Simulation summary

RPBE run on diffusion of the W self-interstitial along the coincidence interface of tetragonal WSi2(110) with N-terminated TiN(111), periodic interface cell with 4:9 surface cells, 0.2° between the lattices, TiN strain 1.2% × 0.4% (remark: the same calculation in r2SCAN missed its lab check; an idealized interface) finished: energy change on moving the defect from bulk WSi₂ to the boundary (negative if energetically favourable) = -8.03 eV
RPBE run on diffusion of the Si self-interstitial along the (211) twin boundary in C11b WSi2 (remark: not checked against measurements) finished: energy change on moving the defect from bulk WSi₂ to the boundary (negative if energetically favourable) = -4.22 eV